Simulation summary

Within HSE12s, Sr2Ca2Mg2P2BiSb (Cm) (remark: doubtful: it includes the strain energy of another functional's geometry) is found to have an energy of mixing from SrCaMgPSb and SrCaMgPBi in the Cmc21 structure of 1.142 meV/atom.